[DFT (PBEsol)] SrNiGeH in P4/nmm: electron-phonon resistivity at 300 K = 56.2 μΩ·cm
[DFT (PBEsol)] BaPt2 in Fd-3m: electron-phonon resistivity at 300 K = 25.5 μΩ·cm